beta-Si₃N₄, Ti atom occupying a Si lattice site (TiSi), net magnetization 1 μB (q = -1), 2 μB (q = -2); HISS (remark: such values missed their lab check); Franck–Condon shift dFC in charge state -1, from the geometry of charge state -2 0.84 eV; mean number of phonons emitted (Huang–Rhys factor) on relaxing in charge state -1 from the charge -2 geometry 15; effective phonon energy at charge -1, -1/-2 configuration coordinate 48 meV; Franck–Condon shift dFC in charge state -2, from the geometry of charge state -1 0.81 eV; mean number of phonons emitted (Huang–Rhys factor) on relaxing in charge state -2 from the charge -1 geometry 15; effective phonon energy at charge -2, -1/-2 configuration coordinate 46 meV
zinc-blende Si₀.₅Ge₀.₅, defect pair of a P atom occupying a Ge lattice site and a Si vacancy (PGe–VSi), an ordered alloy, charge 0, spin 1/2, about Cs symmetry, nucleus: Si with 4 Ge at 2.39 to 2.41 Å, 2.4 Å from the atom with the most spin, mean of 2 alike; DD-PBE0 on HSE06 geometries (remark: the isotropic part lacks core polarization); isotropic hyperfine constant a(²⁹Si) -9.24 MHz; ²⁹Si anisotropic hyperfine parameter b (with A∥ = a + 2b) -4.06 MHz
amorphous In-Ga-Zn-O (In:Ga:Zn = 4:1:1), O atom (bonded to 4 In; 3.24 Å from the defect) at interstitial H (charge +1; as a hydroxyl; nearest metals Ga at 2.5 Å, In at 2.5 Å, In at 2.5 Å, Zn at 2.7 Å and In at 3.3 Å); LAK on r2SCAN geometries (remark: such values missed their lab check; a learned potential made the glass); oxygen-17 quadrupolar coupling C_Q 2.27 MHz
4H-SiC in P63mc, interstitial Rh, in its lowest form at each charge; r2SCAN (remark: the spin is unsure; not checked against measurements); relaxation volume for q = +1, EF at the VBM 15.2 Å³; relaxation volume in charge state +1 with the Fermi level at the conduction band minimum 15.6 Å³; sensitivity of the defect formation energy to biaxial tensile strain in the (001) plane, charge state +1, electron chemical potential at the VBM -467 meV/%; formation energy strain slope, uniaxial tension ∥ [100], q = +1, EF − E_VBM = 0 -187 meV/%
gas-phase dissociative electron attachment e⁻ + PCl2(NHMe) → PCl(NHMe) + Cl⁻; PBE0-D3(BJ)//ωB97X-D3(BJ) (remark: not checked against measurements); thermochemical onset at 0 K -0.03 eV
isolated germanium adatom on an unsupported 2H-WSe₂ monolayer; HSE06 (remark: such sites, shapes and spins missed their lab check); net spin polarization N_↑ − N_↓ in the -1 charge state 1 μ_B; distance from Ge to the nearest Se atom, charge state q = -1 2.47 angstrom; Δz of Ge above the outermost atomic plane (q = -1) 2.42 angstrom; q_Bader(Ge), charge state -1 0.03 e
HfO2 in Pca21, N on O's site next to a vacancy of O, charge 0, spin 1/2, on the O site with 3 Hf at a mean 2.10 Å and the O site with 4 Hf at a mean 2.18 Å, about C1 symmetry, nucleus: Hf with 6 O at 2.06 to 2.26 Å and 1 N at 2.14 Å, 6.39 Å from the atom with the most spin; DD-PBE0 on HSE06 geometries (remark: hardly checked against measurements for such a metal; the electron may be partly the host's own; the orbital term is left out, and may be large; the isotropic part lacks core polarization); Hf-177 isotropic HFCC 26.9 MHz; axial hyperfine constant b of hafnium-177 with A∥ = a + 2b 0.89 MHz
alpha-quartz SiO₂, Ag in an interstitial position (Agᵢ), charge 0, spin 1/2, about C2 symmetry, nucleus: O with 2 Si at 1.60 to 1.63 Å, 3.68 Å from the atom with the most spin, mean of 2 alike; r2SCAN on HSE06 geometries (remark: this charge is never the stable one; in a test radical the isotropic part was over 25% off the all-electron value); ¹⁷O Fermi contact term -9.92 MHz; electron–nuclear dipolar coupling constant T for ¹⁷O (A∥ = A_iso + 2T) -1.61 MHz
helium–ruthenium neutral-atom pair in isolation, lowest potential curve found, separated-atom asymptote set to zero; scalar-relativistic MP2 (remark: not checked against measurements); potential energy of interaction with the atoms 0.35 Å apart 553.9 eV; potential energy of interaction with the atoms 0.4 Å apart 393.7 eV; potential energy of interaction with the atoms 0.45 Å apart 283.3 eV; potential energy of interaction with the atoms 0.5 Å apart 206.7 eV; potential energy of interaction with the atoms 0.6 Å apart 114.8 eV; potential energy of interaction with the atoms 0.7 Å apart 66.95 eV
an isolated pair of neutral Ca and Tc atoms, lowest electronic state found, relative to the separate atoms; scalar-relativistic ωB97M-V (remark: not checked against measurements); potential energy of interaction with the atoms 1.2 Å apart 46.10 eV; potential energy of interaction with the atoms 1.3 Å apart 28.83 eV; potential energy of interaction with the atoms 1.4 Å apart 17.66 eV; potential energy of interaction with the atoms 1.5 Å apart 10.54 eV; potential energy of interaction with the atoms 1.6 Å apart 6.163 eV; potential energy of interaction with the atoms 1.8 Å apart 2.150 eV
HCOOH adsorbed on Mo(110); detailed balance with unit sticking on rev-vdW-DF2 (remark: this method missed its lab check on binding energies); log10 k_des(200 °C) in s⁻¹ 0.1; log10 k_des(300 °C) in s⁻¹ 3.2; log10 k_des(400 °C) in s⁻¹ 5.3
an O vacancy near the interface of amorphous Al2O3 on amorphous InGa3Zn2O8, 4.9 Å into the amorphous InGa3Zn2O8 from interface 1; TASK (remark: one site in one model; a metastable level in HSE06; the glass itself may hold the carrier; the same calculation in HSE06 missed its lab check); Et − Ev (+1/0), a-InGa₃Zn₂O₈ 1.96 eV
Ru(0001), with a quarter layer of O in hcp hollows (2×2), O atom (bonded to 3 Ru of the surface) of reacted N2O (split into N2 (on Ru) and O (on Ru)), coverage 0.99 per nm²; r2SCAN on r2SCAN+rVV10 geometries (remark: other products may be lower); Bader charge on O in the ground state -0.80 e; Bader charge of O with the core hole (hole charge included) -0.62 e; gain in QTAIM electron population of the adsorbate due to the core hole (exaggerates the charge transfer) 0.83
orthorhombic-phase (100) Hf₀.₅Zr₀.₅O₂ on top of a-Al₂O₃, interstitial H (charge -1; 2.3 Å into the amorphous Al2O3 from the interface; nearest its centre are H at 0.0 Å, Al at 1.7 Å and Al at 1.7 Å) in a stack; PBEsol on HSE06 geometries (remark: atoms' shifts narrowly missed their lab check; one small model of the interface; the alloy is an ordered stand-in; includes a wider rearrangement of the stack; atoms move off their sites); defect-induced initial-state ΔEB(Al 2p) for one atom at a distance of 3.1 Å from the defect center -0.17 eV; defect-induced ΔEB(Al 2p) (initial state, one atom 3.3 Å from the defect center, lower of 2 distinct values there) -0.43 eV; defect-induced ΔEB(Al 2p) (initial state, one atom 3.3 Å from the defect center, higher of 2 distinct values there) -0.11 eV; defect-induced initial-state ΔEB(O 1s) for one atom at a distance of 3.4 Å from the defect center -0.15 eV
diamond cubic Si, Nb in an interstitial position (Nbᵢ), charge +1, spin 1, about C3v symmetry, nucleus: Si with 4 Si at 2.33 to 2.46 Å and 1 Nb at 2.44 Å, 2.44 Å from the atom with the most spin; PBEsol on HSE06 geometries (remark: sensitive to the k-mesh); net spin within the atom's Voronoi cell 0.039 electrons
SiHMe3 adsorbed on TiN(111), with a full layer of NH in the places of the next N, coverage 1.08 per nm², intact; rev-vdW-DF2 (remark: not checked against measurements; an idealized termination); adsorption energy (negative if bound) -0.39 eV
niobium–iodine neutral-atom pair in isolation, head-on impact, CM-frame energies, lowest electronic state obtained; scalar-relativistic PBE0 (remark: not checked against measurements); classical turning point at 1000 eV 0.707 angstrom; classical turning point at 3000 eV 0.506 angstrom
elementary step CH₃C(O)N* + * → CH₃CO* + N* on Ni(111); RPBE//rev-vdW-DF2 (remark: not checked against measurements); reaction energy at infinite separation of the adsorbed species 0.54 eV
diamond (C), As–vacancy pair (AsC–VC), charge 0, spin 1/2, about C2h symmetry, nucleus: As with 6 C at 1.99 to 2.02 Å, part of the defect, 2.01 Å from the atom with the most spin; PBEsol on HSE06 geometries (remark: the isotropic part lacks core polarization; in a test radical the isotropic part was over 25% off the all-electron value); A_iso(⁷⁵As) -87.1 MHz; b(⁷⁵As) (anisotropic hf term, A∥ = a + 2b) 2.50 MHz
Al substituting for Si at the (211) twin boundary in C11b WSi₂, one Si atom replaced by solute per 0.85 nm² of GB, 2.5 Å from the boundary plane; r2SCAN (remark: not checked against measurements); E_seg relative to a substitutional site in bulk WSi₂ (negative if bound) -0.07 eV
amorphous In-Zn mixed oxide with a molar In-to-Zn ratio of 2:1, H on metal at an O vacancy holding one H (charge -1; with two electrons trapped on metals); LAK on r2SCAN geometries (remark: such values missed their lab check, which had only other elements; a learned potential made the glass; most sites may ionize in a larger cell; some sites aren't minima in HSE06; most sites include a lasting rearrangement of the glass; most sites are probably less stable than at charge +1); ²H nuclear quadrupole coupling constant C_Q (mean absolute value, 4 sites) 0.058 MHz; smallest absolute ²H quadrupole coupling constant C_Q among 4 sites 0.054 MHz; maximum magnitude of the ²H quadrupolar coupling constant C_Q over 4 sites 0.064 MHz; site-to-site variation in the absolute ²H quadrupole coupling constant C_Q (1σ, 4 sites) 0.005 MHz
oxygen-deficient ferroelectric o-phase ZrO₂ (Pca2_1), uncompensated, O-site vacancy fraction 3.12%, film orientation: (001), biaxial strain: +2%, cell: Zr₃₂O₆₂, single domain, long axis: 1, polarization direction (fluorite reference): 3; r2SCAN (remark: not checked against measurements); second-order elastic constant C11 237 GPa; second-order elastic constant C22 342 GPa; second-order elastic constant C33 310 GPa; second-order elastic constant C23 99 GPa; second-order elastic constant C13 62 GPa; second-order elastic constant C12 71 GPa
RhTaP in Pnma, no. 62, r2SCAN-optimized geometry with lattice parameters b < a < c; r2SCAN + Boltzmann transport with a constant mean free path (remark: this method missed its lab check); ordinary Hall coefficient R0 at 295 K in a weak field parallel to a (negative for electron-like carriers) -0.281 ×10⁻¹⁰ m³/C; initial slope dρ_H/dB of the ordinary Hall resistivity for B ∥ b at 295 K (negative if electron-like) -5.19 ×10⁻¹⁰ m³/C; low-field ordinary RH (295 K, H ∥ c) -3.84 ×10⁻¹⁰ m³/C; 295 K ordinary Hall coeff. (low field, avg. over directions, − for electrons, + for holes) -3.10 ×10⁻¹⁰ m³/C
gaseous NHMe, name: methylaminyl radical; CCSD(T)//ωB97X-D3(BJ) (remark: not checked against measurements); vertical ionization potential 10.58 eV; adiabatic ionisation energy to the rearranged cation 5.96 eV; VEA 0.31 eV; VDE (anion) 0.48 eV
surface reaction BBB* → B2* + B* on the Si-terminated MnP-type RhSi(011) surface (axes b < a < c); harmonic transition-state theory on r2SCAN+rVV10//rev-vdW-DF2 (remark: the same calculation in rev-vdW-DF2 missed its lab check on barriers); lg(k_fwd/s⁻¹) at 200 °C 2.2; lg(k_fwd/s⁻¹) at 300 °C 4.0; lg(k_fwd/s⁻¹) at 400 °C 5.3; log10 of the reverse rate constant in s⁻¹ at 300 °C, per site at unit coverages 10.6
InGaZnO₄ in a low-density amorphous state at 5.24 g/cm³, Zn atom (bonded to 3 O; 3.05 Å from the defect) at an O vacancy (charge +2; the missing O was bonded to 1 Ga and 2 Zn; nearest metals Zn at 2.1 Å, Zn at 3.1 Å, Zn at 3.3 Å, Zn at 3.4 Å and In at 3.4 Å); r2SCAN (remark: not checked against measurements; a learned potential made the glass; includes a lasting rearrangement of the glass; without the cell's charged background, about 0.2 eV higher per unit of positive charge; with the core hole its sign may differ); initial-state Zn 1s core-level binding energy shift relative to the Zn average in the defect-free film 1.41 eV; defect-induced initial-state shift in the Zn 1s binding energy of the same atom 0.76 eV
hydroxylated monoclinic ZrO₂(1̄11) with 4.5 bridging OH nm⁻², reaction O-H* + MoCl5 → O-MoCl4* + HCl at a full inhibitor layer of butanethiol (bound by BuSH + OH* → C4H9S* + H2O; 3.0 per nm²), 1.33 nm² supercell; HSE06-D3(BJ)//r2SCAN+rVV10 (remark: not checked against measurements; from a constrained structure, not a true saddle); transition-state energy relative to the separated reactants -0.95 eV; activation barrier from the adsorbed state 1.71 eV; ΔETS, inhibited minus uninhibited surface, each at its best site 1.49 eV
TiC in Fm-3m, randomly placed O atoms on C sites, 2.9 per 100 lattice sites, or 6% of the C sites; PBEsol; typical nearest-neighbour O–O separation 4.53 angstrom; typical interatomic distance from oxygen to the closest carbon atom 3.01 angstrom; typical interatomic distance from oxygen to the closest titanium atom 2.17 angstrom; typical nearest-neighbour C–C separation 3.02 angstrom; typical interatomic distance from carbon to the closest titanium atom 2.13 angstrom; typical nearest-neighbour Ti–Ti separation 3.01 angstrom
MgCl₂(s) in R-3m, etch reaction MgCl2(s) + 2 CH3OH(g) → Mg(OCH3)2(g) + 2 HCl(g); rev-vdW-DF2//r2SCAN+rVV10 (remark: only r2SCAN+rVV10 has a lab check's verdict); overall reaction energy per atom removed 4.04 eV
clean NiSi(010) (Pnma setting, b the shortest axis), N atom (in N2; bonded to N, and to Ni of the surface) of reacted N2O (split into N2 (on Ni) and O (on Si)), surface concentration Γ = 0.89 nm⁻²; r2SCAN ΔSCF on r2SCAN+rVV10 geometries (remark: not checked against measurements; the thin slab distorts; the surface is metastable, as it has a lower form; other products may be lower); core-level N 1s binding-energy shift (relative to N bonded to N and O in gaseous N2O, after adding the adsorbate-free surface's work function) -7.38 eV; initial-state part of the N 1s shift (relative to N bonded to N and O in gaseous N2O, after adding the adsorbate-free surface's work function) -2.75 eV; final-state (screening) part of the N 1s shift (relative to N bonded to N and O in gaseous N2O, after adding the adsorbate-free surface's work function) -4.63 eV
H adsorbed on clean NiAl(110), coverage 8.7 nm⁻², removal of one surface atom as AlH3(g), 0.92 nm² surface cell; RPBE//r2SCAN+rVV10 (remark: not checked against measurements; an upper bound); lowest-energy removal cost among the sites examined, any ligands taken off the surface 3.60 eV
aqueous oxidation of the Si-H bond of Si(OSiH3)3-H (a cluster model of silicon's native oxide) by H2O2 with HCl, 3 further explicit waters, etchant at 1 mol/L, its parts already together, an alternative to the lowest path found, one-step oxidation; ωB97M-V/C-PCM//B3LYP-D4 (remark: this method missed its lab check; probably too high, as this functional overestimates saddles with a long O-O bond); effective activation Gibbs energy at 25 °C (maximum rise above the lowest preceding minimum, reactants included) 146.2 kJ/mol